Calculations on SbSeS in Cm with HSE06+D3 yield a mean nearest-neighbor distance d<sub>NN</sub>(Se) of 2.390 Å and a mean nearest-neighbor distance d<sub>NN</sub>(S) of 2.329 Å.
With r2SCAN+D3(BJ)-ATM, we obtain for a neutral Se-on-Te antisite (Se<sub>Te</sub>) (site 1 of 3) in a sheet of Ga<sub>5</sub>InTe<sub>3</sub>Se<sub>3</sub> (36-atom cell, from the pure elements) a defect formation energy of -0.52 eV.